We ran r²SCAN on a vacancy of W next to interstitial H in 2H-WSe2 in P63/mmc (2H polytype, at the measured lattice, charge +1) (remark: the ground state's spin is unsure) and found that its Bader charge of Se (one atom 0.6 Å from the defect's centre) is -0.15 e, its Bader charge of W (mean over 2 atoms 2.6 Å from the defect's centre) is 1.15 e, its Bader charge of Se (one atom 2.8 Å from the defect's centre) is -0.41 e, its Bader charge of Se (mean over 2 atoms 2.9 Å from the defect's centre) is -0.46 e, its Bader charge of Se (one atom 3.3 Å from the defect's centre) is -0.53 e and its Bader charge of Se (mean over 2 atoms 3.7 Å from the defect's centre) is -0.53 e. We ran r²SCAN on the Li–Cl complex (Li_{Zn}–Cl_{Se}) in cubic SeZn (charge 0, atom: Se with 3 Zn at 2.41 to 2.42 Å and 1 Li at 2.48 Å, 2.5 Å from the defect) and found that its Bader charge of Se (ground state) is -0.90 e and its change in the Bader charge of Se (from the perfect crystal) is -0.10 e.